Simulation summary

formula; space group; method; remark; energy of mixing from ScPt2Si and ScPt2Ge in the Cmcm structure [meV/atom]
Sc2Pt4SiGe; Amm2; rVV10; doubtful: it includes the strain energy of another functional's geometry; 5.047